HfZr2N (space group Immm), (010) surface, 10.9 Å film by optB88-vdW -> WF 3.60 eV
Ag2AsNaO4 (space group I-42m), Si incorporated on the As sublattice (Si_As), 1 in 4 by DFT (r2SCAN) -> net magnetic moment of the simulation cell (spin only) 1 Bohr magnetons, largest local spin magnetic moment μ_spin 0.098 Bohr magnetons
CdHgMg2Te4 (space group P3m1) by hybrid DFT (HSE06) -> calculated band-gap energy 1.32 eV
InIr4O14Y3 (space group R-3m) by DFT (r2SCAN) -> Hill shear modulus 93.68 GPa, aggregate Young's modulus Y (VRH) 245.8 GPa, highest zone-center phonon frequency of the computed cell 725.2 cm-1, energy of mixing ΔE_mix (reference states: Y2Ir2O7 and In2Ir2O7, both in space group Fd-3m) -4.863 meV atom⁻¹, Poisson's ratio from the Hill-averaged bulk and shear moduli 0.312, longitudinal sound speed in the polycrystalline material 6.234 km/s
As2SiTi3Zr3 (10-10) surface (space group P-62m), 17.9 Å film by DFT (LDA) -> calculated band-gap energy 0.00 eV
AgVZr (110) surface (space group P4/nmm), 8.6 Å film by DFT (r2SCAN) -> mean nearest-neighbour (NN) spacing 2.670 angstrom, geometric slab thickness excluding atomic radii 6.757 angstrom, shortest nearest-neighbor distance 2.369 angstrom
AlNaSi (space group P4/nmm), Zn incorporated on the Si sublattice (Zn_Si), 1 in 8 by BLYP (remark: doubtful: it includes the strain energy of another functional's geometry) -> ΔE_sub 0.57 eV
Li6LaCeBi4 (space group C2/m) by hybrid DFT (HSE06) (remark: doubtful: it includes the strain energy of another functional's geometry) -> E_form -0.94 eV atom⁻¹
AuAgBiSe3 (space group P21/m), neutral Au-on-Bi antisite, 24-atom cell by DFT (PBEsol) -> density of states within about 0.4 eV of the Fermi energy 0.419 states/eV per atom
TiV3 (100) surface (space group P4/nmm), 7.5 Å film by DFT (r2SCAN) -> surface energy σ 2.30 J/m²
Mg4RhSc5 (101) surface (space group P4/mmm), 9.6 Å film by hybrid DFT (HSE06) -> WF 3.42 eV
Hf2PtS3Se3 (space group Cm), two-dimensional crystal, 1 layer by MACE-MPA-0+D3(BJ) (machine-learned potential) -> cleaving energy 0.51 J/m²
As (space group P-3m1), two-dimensional crystal, 4 layers by r²SCAN+D3(BJ) -> calculated band-gap energy 0.34 eV; vs experimental value: bulk As (grey amorphous): band gap = 1.2 eV (300 K)
MnTe2 (space group Cmcm), neutral C interstitial, 24-atom cell, Mn-rich by PET-OMat-S (machine-learned potential) (remark: doubtful: it includes the strain energy of another functional's geometry) -> E_f 2.70 eV
CaIn2Pt4Y (11-20) surface (space group P-6m2), 9.1 Å film by hybrid DFT (HSE06) -> WF 3.86 eV
Ag2AlBa, (11-20)-cut slab, about 11 Å thick (on the ordered crystal's own axes), with Au for the outermost Ag by DFT (PBEsol) -> calculated band-gap energy 0.00 eV
NaY2AgSe4 (space group P2/m), neutral Na vacancy, 32-atom cell, from the pure elements by hybrid DFT (HSE06) (remark: doubtful: it includes the strain energy of another functional's geometry) -> E_f 3.36 eV
SeTe3TiZr (space group Pm), Al incorporated on the Ti sublattice (Al_Ti), 1 in 4 by r²SCAN+D3(BJ) -> density of states within about 0.4 eV of the Fermi energy 0.278 states/eV per atom
1T-NbSe2 by HSE06+D3(BJ) -> density of states within about 0.4 eV of the Fermi energy 0.432 states/eV per atom
CdCu2Se3SnTe (space group Cm), Ni incorporated on the Cu sublattice (Ni_Cu), 12.5% Ni by hybrid DFT (HSE06) (remark: doubtful: the moment doesn't fit the electron count, so bands are partly filled on this k-mesh) -> calculated largest energy gap near the Fermi level 0.446 eV, calculated energy of the lowest unoccupied state relative to the highest occupied state 0.000 eV, net magnetic moment of the simulation cell (spin only) 2 Bohr magnetons, largest local spin magnetic moment μ_spin 1.499 Bohr magnetons
In3Ga3Se5Te (space group P3m1), neutral Ga vacancy (site 1 of 3), 48-atom cell, from the pure elements by PET-OMAD-S+D3(BJ) (machine-learned potential) -> E_f 1.65 eV
AuCu2AlS4 (space group I-42m), neutral S-on-Au antisite, 32-atom cell, from the pure elements by DFT (PBEsol) -> E_f 1.18 eV
RbLiPbCl6 (space group P312) by hybrid DFT (HSE06) -> average volume per atom 31.6 Å³ per atom
Ag2MgSrZn2 (11-20) surface (space group P-3m1), 9.0 Å film by DFT (r2SCAN) -> surface energy σ 0.89 J/m²
Zr2Co (space group I4/mcm), Sc substituting for Zr, 1 in 16 by hybrid DFT (HSE06) -> density of states within about 0.4 eV of the Fermi energy 0.721 states/eV per atom
B2O6U (space group C2/c), two-dimensional crystal, 2 layers by r²SCAN+D4 -> VBM depth below vacuum 8.28 eV
C5Ge3Si4Sn4 (space group P1), neutral Si-site vacancy (V_Si) (site 1 of 4), 32-atom cell by optB88-vdW -> density of states within about 0.4 eV of the Fermi energy 0.154 states/eV per atom
N5V2W3 (space group Cm), Cr incorporated on the W sublattice (Cr_W) (site 2 of 3), 1 in 9 by DFT (r2SCAN) -> unit-cell edge length a 7.353 angstrom, b-axis length 2.818 angstrom, c lattice constant 9.607 angstrom, average distance from the impurity site to the 6 nearest atoms 2.179 angstrom, volume change per atom -0.833 %
monoclinic BaCO3, B incorporated on the C sublattice (B_C), 1 in 8 by DSH -> calculated energy of the lowest unoccupied state relative to the highest occupied state 5.345 eV, net magnetic moment of the simulation cell (spin only) 1 Bohr magnetons, largest local spin magnetic moment μ_spin 0.406 Bohr magnetons
CuRh3 (11-20) surface (space group R-3m), 5.3 Å film by hybrid DFT (HSE06) -> WF 4.66 eV
V4W5 (001) surface (space group C2/m), 19.5 Å film by r²SCAN+rVV10 -> WF 3.64 eV
NiAu2 (space group I4/mmm), (110) surface, 10.0 Å film by DFT (r2SCAN) -> density of states within about 0.2 eV of the Fermi energy 1.157 states/eV per atom